First-principles data

Compound, Space group, Case, Theory, Remark, Result
beta-silicon nitride, "P63/m, no. 176", "O–vacancy complex (O_N–V_Si), charge -3, on the N site with 3 Si at 1.73 Å, atom: N with 2 Si at 1.61 to 1.62 Å, 1.9 Å from the defect", HSE06 ΔSCF on r2SCAN geometries, such values missed their lab check, N 1s core-level shift relative to the same site in the perfect crystal -4.17 eV; N 1s core-level shift with respect to the site-averaged pristine bulk value -4.07 eV
Cl_O defect in amorphous InGaZnO4, -, "at an O site originally bonded to Ga at 1.93 Å, Zn at 1.95 Å, Ga at 1.97 Å", hybrid DFT (HSE06), a learned potential made the glass; not checked against measurements; one site in one model, "ΔE for filling V_O with ½Cl2 (q = 0 → +1, E_F = E_CBM, negative if favorable) -2.53 eV; ΔE for filling V_O with ½Cl2 (q = +2 → +1, E_F = E_CBM, negative if favorable) -1.40 eV"
initially bare m-HfO2(-111) after substitution of 3.1 O/nm² by 2 F per O removed, -, 1.31 nm² supercell, r2SCAN+rVV10, -, "vacuum level shift relative to the unmodified surface, referenced to the electrostatic potential deep in the slab 0.54 eV"
non-crystalline Al2O3 with 7.2 surface OH groups per square nanometer, -, "reaction benzotriazole → C6H4N3* + H* (by N-H scission), surface cell area 1.11 nm²", HSE06-D3(BJ)//r2SCAN+rVV10, r2SCAN+rVV10 missed its lab check on barriers; a higher saddle may lie on the way; includes a surface proton's move; one patch of a glass that a learned potential made; other bonds change too; the slab has a lower form, E_a from the adsorbed state 0.54 eV
cubic HfN (hafnium nitride), "Fm-3m, no. 225", "interstitial H (H_i), most favorable position, H surrounded by 4 Hf and 4 N atoms, with respect to H in gaseous H2", r2SCAN+rVV10 on rescaled r2SCAN geometries, not checked against measurements, dissolution energy neglecting zero-point vibrations 1.39 eV; ZPE-corrected solution energy (ZPE from r2SCAN) 1.53 eV
the reaction C2H5* → C2H4* + H* on Si-terminated C54-TiSi2(111), -, -, rev-vdW-DF2, -, C-H bond length in the transition state (breaking bond) 1.83 angstrom; modulus of the imaginary harmonic frequency of the transition structure on a rigid slab 366 cm⁻¹; net Bader charge of the adsorbate at the transition state -1.31 e; ZPE difference between transition state and initial state -0.15 eV
reaction Rh(CH3CH(CH2)CH3)F* → RhF* + CH3CH(CH2)CH3* on Al/Rh-terminated RhAl(110), -, -, harmonic transition-state theory on optB88-vdW//rev-vdW-DF2, the same calculation in rev-vdW-DF2 missed its lab check on barriers; further bonds break past the saddle, "log10(k_1/s⁻¹), forward step, T = 200 °C 5.0; log10(k_1/s⁻¹), forward step, T = 300 °C 6.4; log10(k_1/s⁻¹), forward step, T = 400 °C 7.4; log10 of the reverse rate coefficient in s⁻¹ per surface site at 300 °C, for unit coverages of the reacting species 12.1"
Si-doped Σ5 (210)[001] symmetric tilt grain boundary of bcc Mo, -, one impurity atom per 0.89 nm², DFT (r2SCAN), only its sign was checked against measurements, "Rice-Wang strengthening energy per solute atom (positive = strengthening, negative = embrittling), solute left at its as-cleaved site -0.32 eV; change in the Griffith work of interfacial separation due to the solute (solute left at the site where cleavage finds it) -0.06 J/m^2"
amorphous indium-zinc oxide (1:3 In:Zn), -, "O atom (bonded to 2 In and 2 Zn; 3.73 Å from the defect) at an O vacancy holding two H (charge +2; as one H on metal and a hydroxyl; the missing O was bonded to 1 In and 3 Zn; nearest metals Zn at 1.9 Å, Zn at 1.9 Å, In at 2.4 Å, Zn at 2.5 Å and Zn at 3.0 Å)", DFT (r2SCAN), such values missed their lab check; a learned potential made the glass, ¹⁷O quadrupolar coupling constant C_Q 3.23 MHz; asymmetry parameter η of the electric field gradient tensor 0.27
reaction Mo(CO)3(g) + e⁻ → Mo(CO)2⁻(g) + CO(g), -, -, PBE0-D3(BJ)//ωB97X-D3(BJ), not checked against measurements, thermodynamic energy threshold E_thr at 0 K 1.43 eV
amorphous indium-gallium oxide (1:1 In:Ga), -, "O atom (bonded to 2 In and 2 Ga; 3.25 Å from the defect) at an O vacancy holding two H (charge +2; as one H on metal and a hydroxyl; the missing O was bonded to 1 In and 2 Ga; nearest metals In at 2.0 Å, Ga at 2.2 Å, Ga at 2.2 Å, Ga at 3.2 Å and In at 3.3 Å)", HSE06 on r2SCAN geometries, such values missed their lab check; a learned potential made the glass; the structure isn't a minimum in HSE06, ¹⁷O quadrupolar coupling constant C_Q -1.95 MHz
gaseous Pt(EtCp)2, -, -, PBE0-D3(BJ), -, magnitude of the dipole moment 0.39 D; ε_HOMO -4.98 eV; theoretical frontier orbital energy gap 3.48 eV; zero-point correction 734.3 kJ mol⁻¹; absolute entropy at 298 K (standard state) 522 J/(mol K); ω of the strongest IR band (harmonic) 3127 cm⁻¹
acid dissociation [Ru(SO4)(H2O)5]⁺ ⇌ [Ru(SO4)(OH)(H2O)4] + H⁺ in water, -, "ligand, in any protonation state: sulfate", PBE0-D3(BJ)/SMD//B3LYP-D4 with no outer waters and a literature proton hydration energy, the same calculation in ωB97M-V/SMD missed its lab check; the method's mean absolute error on like measurements is 4.1 log units, ionisation constant pKa at 25 °C 0.8
α-cristobalite SiO2(101) surface with 4.9 single silanol groups per nm², -, "Cl atom (in Cl3H2MoN; bonded to Mo; one of 2 alike) of the adsorbed product of the step O-MoCl4* + NH3 → O-MoCl3(NH2)* + HCl (earlier: MoCl5 binds at O-H and loses Cl as HCl), adsorbate coverage of 0.61 per nm²", HSE06 ΔSCF on r2SCAN+rVV10 geometries, "its lab check passed, but had no case like this; the product may have lower forms", "Cl 2p3/2 BE (vs. E_vac of the adsorbate-free surface, one-point calibration to experiment) 205.17 eV"
polar orthorhombic Hf0.5Zr0.5O2(001) thin film (space group Pca2_1) with iridium (001) top and bottom electrodes shorted together, -, "8 cation planes thick, ordered alloy, fcc Ir strained to fit the film, abrupt single-domain model, polarization counted from cubic fluorite, at the interface that the polarization points away from", r2SCAN+rVV10, not checked against measurements; the electrode is strained by up to 7.4%; an electrode reconstructed, "interfacial Hf–Ir contact density (Hf in the film, Ir in the electrode) 11.4 per nm²; minimum Hf(film)–Ir(electrode) interatomic distance d_min 3.48 angstrom; mean interfacial bond length between film Hf and electrode Ir 3.62 angstrom"
gas-phase reaction Ag(MeCp) → Ag + MeCp, -, -, a collision-limit estimate on PBE0-D3(BJ), not checked against measurements, upper limit of log10 k∞ (k∞ in s⁻¹) at 200 °C 1.7; upper limit of log10 k∞ (k∞ in s⁻¹) at 300 °C 4.2; upper limit of log10 k∞ (k∞ in s⁻¹) at 400 °C 6.0
the gas-phase dissociative electron attachment e⁻ + HfEtCl3 → HfEtCl2 + Cl⁻, -, -, r2SCAN-D4//ωB97X-D3(BJ), not checked against measurements, thermodynamic energy threshold E_thr at 0 K 1.88 eV
W(110) whose terrace holds 8.0 F atoms per nm², -, "etch step *WF4 + *F → WF5(g) (the W is an adatom, and takes F from the terrace), 1.13 nm² supercell", rev-vdW-DF2//r2SCAN+rVV10, not checked against measurements; the open-shell product is less sure, ΔE_rxn including desorption of the products 3.77 eV; product desorption energy 3.14 eV
dimerized Si(100)-(2×1) with one terminal Si-H bond per dimer atom, -, "etch step (*Si)2(*SiH)SnH + F2(g) → (*Si)(*SiH)SnHF + *SiF (F2 breaking the Sn-Si back bond; Sn in place of the reacting Si atom), cell area 1.18 nm²", HSE06-D3(BJ)//r2SCAN+rVV10, "its k-points omit Γ, so the gap may be too wide", "theoretical thin-slab energy gap before the reaction step, taking surface states into account 2.08 eV; pre-reaction highest occupied energy level of the slab with respect to vacuum -5.39 eV; slab LUMO energy vs. vacuum before the reaction step -3.31 eV; theoretical HOMO–LUMO gap of the thin slab after the step (including surface states, any gaseous product removed) 2.27 eV; E_HOMO − E_vac of the slab (after the step, any gaseous product desorbed) -5.77 eV; bottom of the slab's unoccupied states relative to vacuum at the end of the step, with any evolved gas removed -3.50 eV"
otherwise H-covered Ge(110), -, "reaction Si3H8(g) → SiH(SiH3)2* + H* (dissociative adsorption) at two bonded surface atoms (bare Ge and bare Ge), 1.36 nm² cell", transition-state theory on HSE06-D3(BJ)//r2SCAN+rVV10, r2SCAN+rVV10 missed its lab check on barriers, "log10(rate/s⁻¹) per free site from the gas at 1 Torr, 300 °C 0.1; log10(rate/s⁻¹) per free site from the gas at 1 Torr, 400 °C 0.2; log10(rate/s⁻¹) per free site from the gas at 1 Torr, 500 °C 0.2; log10 k_ads→TS (k in s⁻¹) at 300 °C 5.7; log10 k_ads→TS (k in s⁻¹) at 400 °C 6.6; log10 k_ads→TS (k in s⁻¹) at 500 °C 7.3"
non-polar orthorhombic (Pbcn) Hf0.5Zr0.5O2 with Co on 3.12% of the cation sites and compensating vacancies on 1.56% of the O sites, -, "stress-free, one quasi-random Zr16Hf15CoO63 cell", DFT-PBEsol, not checked against measurements, "shortest pseudocubic lattice parameter 4.947 angstrom; pseudocubic lattice parameter b_pc, with a_pc ≤ b_pc ≤ c_pc 5.198 angstrom; largest pseudocubic lattice parameter 5.676 angstrom"
the gas-phase dissociative ionization e⁻ + BH2(SiH3) → BH(SiH3)⁺ + H + 2 e⁻, -, -, ωB97M-V//ωB97X-D3(BJ), not checked against measurements, thermodynamic energy threshold E_thr at 0 K 11.78 eV
uncoated Cu2O(111) substrate, -, "ordered monolayer of the sulfonic acid C10H5F17O3S (R-SO3H → RSO3* + H*, R = 1H,1H,2H,2H-perfluorodecyl, H* on a surface anion), coverage 2.15 molecules nm⁻², 2 per surface cell", optB88-vdW on rev-vdW-DF2 geometries, this kind of calculation missed its lab check; such changes were mostly too negative; a non-stoichiometric surface may be more stable; includes a rearrangement of the surface, coating-induced vacuum level shift without band bending -0.01 eV
HF* → F* + H* on Al-terminated θ-CuAl2(001), -, -, rev-vdW-DF2, not checked against measurements, Δ_rE for separately adsorbed species -1.64 eV